Computed values

r2SCAN predicts that Ti<sub>5</sub>In<sub>2</sub>Sb in I4/mmm, tetragonal has a C<sub>abs</sub>/V of a small sphere in water (400–700 nm) of 16 μm²/μm³ and a C<sub>abs</sub>/V of a small sphere in water (700–1350 nm) of 4.9 μm²/μm³.
r2SCAN+rVV10 gives C<sub>34</sub>H<sub>22</sub>N<sub>6</sub>O<sub>14</sub>Zn<sub>4</sub> in P-1, triclinic a stiffness matrix element C<sub>45</sub> of 7.2 GPa, a stiffness matrix element C<sub>46</sub> of -4.0 GPa and a stiffness matrix element C<sub>56</sub> of -6.5 GPa.
r2SCAN predicts that CuZnRhO<sub>4</sub> in Imma, orthorhombic has a volume scaling exponent of the magnetic moment of 0.05 and a B of 189 GPa.
r2SCAN gives Pt<sub>9</sub>CuIn<sub>2</sub> in P4/mmm, tetragonal a copper electric field gradient (V<sub>zz</sub>) of 0.29 ×10²¹ V/m², a η of the EFG at Cu of 0.00, an unsigned quadrupole coupling constant (QCC) of Cu of 1.55 MHz, a Cu NQR frequency ν<sub>NQR</sub> (highest line) of 0.774 MHz, an indium electric field gradient (V<sub>zz</sub>) of 0.33 ×10²¹ V/m² and a η of the EFG at In of 0.00.